DFT results

SevenNet-l3i5 (machine-learned potential) predicts that ZnPbPF [#129] has a lowest zone-centre optic mode frequency (negative when imaginary) of 19.79 1/cm.

GGA-PBE gives In₂CS [#160] a lowest zone-centre optic mode frequency (negative when imaginary) of 66.99 1/cm.

PET-MAD-S 1.6 (machine-learned potential) predicts that CuZrHf [#107] has a lowest zone-centre optic mode frequency (negative when imaginary) of 137.5 1/cm.

GGA-PBE gives TiZrN₂O [#9] a lowest zone-centre optic mode frequency (negative when imaginary) of 146.8 1/cm.

GGA-PBE gives Al₂GaIn₂P₅ [#8] a lowest zone-centre optic mode frequency (negative when imaginary) of 62.20 1/cm.

MACE-MPA-0 (machine-learned potential) predicts that CoAgCu2 [P-6m2] has a lowest zone-centre optic mode frequency (negative when imaginary) of 53.99 1/cm.

GGA-PBEsol gives magnesium metagermanate (MgGeO₃) [#12] a lowest zone-centre optic mode frequency (negative when imaginary) of 136.1 1/cm and a mean high-frequency relative permittivity of 3.686.

GGA-PBEsol predicts that InGaAl2Sb4 [Cm] has a lowest zone-centre optic mode frequency (negative when imaginary) of 36.93 1/cm.

r²SCAN+D3(BJ) predicts that Na₂KCl₃ [#71] has a lowest zone-centre optic mode frequency (negative when imaginary) of 77.28 1/cm.

GGA-PBE predicts that Pd₂PtFe₃ [#123] has a lowest zone-centre optic mode frequency (negative when imaginary) of 69.32 1/cm.

DFT-LDA gives Mo₂NbTi [#44] a lowest zone-centre optic mode frequency (negative when imaginary) of 177.0 1/cm.

EAM (force field) predicts that AlMo₃ [#71] has a lowest zone-centre optic mode frequency (negative when imaginary) of 137.1 1/cm.

MACE-MPA-0 (machine-learned potential) gives CoAgAl [P3m1] a lowest zone-centre optic mode frequency (negative when imaginary) of 71.40 1/cm.

PET-OMAD-S (machine-learned potential) predicts that Hg₂Cd₂SeTe₃ [#160] has a lowest zone-centre optic mode frequency (negative when imaginary) of 16.29 1/cm.

PET-MAD-S 1.6+D3(BJ) (machine-learned potential) predicts that Sb4SSeTe4 [Cm] has a lowest zone-centre optic mode frequency (negative when imaginary) of 35.08 1/cm.

SevenNet-l3i5 (machine-learned potential) gives Co₂Hf₃Ge₃ [#63] a lowest zone-centre optic mode frequency (negative when imaginary) of 47.35 1/cm.

PET-OMat-S (machine-learned potential) predicts that NiPtGeSi [#11] has a lowest zone-centre optic mode frequency (negative when imaginary) of 81.12 1/cm.

GGA-PBEsol gives WMoN2 [P3m1] a lowest zone-centre optic mode frequency (negative when imaginary) of 92.36 1/cm.

EAM (force field) gives FeCoNi [Imm2] a lowest zone-centre optic mode frequency (negative when imaginary) of 154.7 1/cm.

GGA-PBE predicts that lithium manganese arsenate (LiMnAsO₄) [#82] has a lowest zone-centre optic mode frequency (negative when imaginary) of 149.0 1/cm.

SevenNet-l3i5 (machine-learned potential) gives Pb₄AuCo [#97] a lowest zone-centre optic mode frequency (negative when imaginary) of -55.59 1/cm.

GGA-PBEsol predicts that TaSiC₂ [#186] has a lowest zone-centre optic mode frequency (negative when imaginary) of 54.37 1/cm.

PET-OMAD-S (machine-learned potential) predicts that ordered Zr₀.₂Ti₀.₈N [#87] has a lowest zone-centre optic mode frequency (negative when imaginary) of 185.9 1/cm.

PET-MAD-S 1.6 (machine-learned potential) predicts that SnZnIrRu [#99] has a lowest zone-centre optic mode frequency (negative when imaginary) of 101.8 1/cm.